Computed values

A manganese-for-magnesium substitution (MnMg) (site 6 of 6) in Mg4YCu [Cmmm, #65] (1 in 32) was studied in PET-OMat-S (machine-learned potential), where its substitution energy equals 0.84 eV.
Within GGA-PBEsol, Bi2Fe4SO8 [Pm] (far pair) (remark: not the ground state; doubtful: the moment doesn't fit the electron count, so bands are partly filled on this k-mesh) is found to have a mean density of states in a window of roughly ±0.4 eV centred on EF of 0.627 states/eV per atom, a spin polarization near EF of -57.10 %, a net μ_spin per cell of 20.79 μB and a max. atomic spin moment ms of 3.411 μB.
A cadmium-for-aluminum substitution (CdAl) in YPd2Al [P63/mmc, #194] (1 in 8) was studied in GGA-PBEsol, where its mean density of states in a window of roughly ±0.4 eV centred on EF equals 0.536 states/eV per atom.
Within r²SCAN, a fcc iridium(311) slab (3.5 Å film) is found to have a surface energy σ of 3.00 J/m^2.
Within BLYP, a W3MoCr2(110) slab [P4/mmm, #123] (6.5 Å film) is found to have a mean density of states in a window of roughly ±0.2 eV centred on EF of 1.022 states/eV per atom.
a Hf3RhPd2Al3(10-10) slab [P-62m, #189] (18.6 Å film) was studied in HSE (remark: doubtful: it includes the strain energy of another functional's geometry), where its surface energy σ equals 2.10 J/m^2.
BaMg2AgGa [I4mm, #107] was studied in HSE (remark: doubtful: it includes the strain energy of another functional's geometry), where its ΔHf equals -0.25 eV atom⁻¹.
Within HSE, a (010) thin film of TiPd (about 11 Å thick (on the ordered crystal's own axes), with Pt for the outermost Pd) is found to have a mean density of states in a window of roughly ±0.2 eV centred on EF of 0.756 states/eV per atom.
In5AlN3As3 [Cm, #8] was studied in r²SCAN, where its a equals 14.57 Å, its unit cell dimension b equals 3.879 Å and its cell parameter along the c axis equals 8.788 Å.
Within LAK, InGa3AsPSb2 [I212121] (remark: doubtful: it includes the strain energy of another functional's geometry) is found to have an enthalpy of mixing ΔH_mix from the P-4m2 end members InGa3P2Sb2 and InGa3As2Sb2 of 0.122 meV/atom.
Within MS0, a neutral native barium interstitial (Ba_i) in BaSiF6 (barium silicofluoride) [Fm-3m, #225] (32-atom cell) is found to have a theoretical largest gap near EF of 7.020 eV and a theoretical gap between the highest occupied and lowest unoccupied levels of 0.764 eV.
Within r²SCAN, Hf2CSe [R3m, #160] is found to have an a of 3.415 Å and a cell parameter along the c axis of 18.80 Å.
Within r²SCAN+SOC, a neutral niobium-on-titanium antisite defect (NbTi) (site 1 of 4) in HfTi4NbN6 [P4mm, #99] (48-atom cell) is found to have a mean density of states in a window of roughly ±0.4 eV centred on EF of 0.397 states/eV per atom.
A lead-for-germanium substitution (PbGe) in LaPtGeSi [P21/m, #11] (1 in 8) was studied in MVS, where its mean density of states in a window of roughly ±0.4 eV centred on EF equals 0.334 states/eV per atom.
A neutral Pt vacancy (site 4 of 4) in ScPt9Sn2 [P4/mmm] (24-atom cell, from the pure elements) was studied in r²SCAN, where its formation energy equals 1.25 eV.
a La2InGe(010) slab [Amm2, #38] (9.2 Å film) was studied in r²SCAN+D3(BJ)-ATM, where its mean density of states in a window of roughly ±0.2 eV centred on EF equals 1.025 states/eV per atom.
A gold-for-cadmium substitution (AuCd) in chalcopyrite cadmium silicon arsenide (1 in 10) was studied in PET-OMat-S (machine-learned potential), where its substitution energy equals 0.54 eV.
Within GGA-PBEsol, a neutral interstitial oxygen atom (O_i) in Rb3BiF6 [R3, #146] (30-atom cell) is found to have a net μ_spin per cell of 2 μB and a max. atomic spin moment ms of 1.078 μB.
Within HSE, Ta2W2Mo3P7 [P3m1, #156] is found to have a mean density of states in a window of roughly ±0.4 eV centred on EF of 0.270 states/eV per atom.
Within r²SCAN, a neutral P vacancy (site 2 of 3) in In8P3Sb5 [R3m] (48-atom cell) is found to have an avg. 1NN radial relaxation around the defect (+ outward, − inward) of -0.266 Å and a maximum atomic displacement in the host lattice of 1.076 Å.
A silver-for-gold substitution (AgAu) (6-fold site) in Au3Sb2 [P21/c, #14] (1 in 18) was studied in HSE, where its mean density of states in a window of roughly ±0.4 eV centred on EF equals 0.311 states/eV per atom.
Cd4ZnSeTe4 [Cm] was studied in HSE, where its shortest interatomic distance equals 2.483 Å.
an IrB3(11-20) slab [P-6m2, #187] (8.7 Å film) was studied in GGA-PBEsol, where its surface energy σ equals 2.22 J/m^2.
Within HSE, TaNi2P2 [P-3m1] is found to have a mean density of states in a window of roughly ±0.2 eV centred on EF of 0.368 states/eV per atom.
Co2PdSe4 [C2/m, #12] was studied in PET-OMat-S (machine-learned potential), where its volume per atom equals 18.0 Å³/atom.
Within r²SCAN+D3(BJ), N substituting for C (5-fold site) in CsNaC2 [Pbcm] (1 in 16) is found to have a substitution energy of -0.57 eV.
Within r²SCAN, an indium-for-magnesium substitution (InMg) in MgHf2Zr [P4mm, #99] (1 in 9) (remark: doubtful: the reference from which the result counts may be unsound) is found to have a relative change in mean atomic volume of -0.698 %.
Sn2PN3 [P21] was studied in WC, where its mean density of states in a window of roughly ±0.4 eV centred on EF equals 0.144 states/eV per atom.
Within MACE-MPA-0 (machine-learned potential), a carbon-for-nitrogen substitution (CN) (site 2 of 2) in B5N4P [Imm2, #44] (1 in 20) is found to have a substitution energy of 2.03 eV.
Within DFT-LDA, Cd7S2Te5 [R3m] is found to have a theoretical gap between the highest occupied and lowest unoccupied levels of 0.024 eV.
LaGa2 [Fd-3m, #227] was studied in MS-PBEl, where its mean density of states in a window of roughly ±0.4 eV centred on EF equals 0.541 states/eV per atom.
Within HSE, Ag2CdSnS4 [Pmn21] is found to have a ΔHf of -0.44 eV atom⁻¹. When Ag2CdSnS4 (phase not stated) is measured, the formation enthalpy is -383.3 kJ/mol (298 K).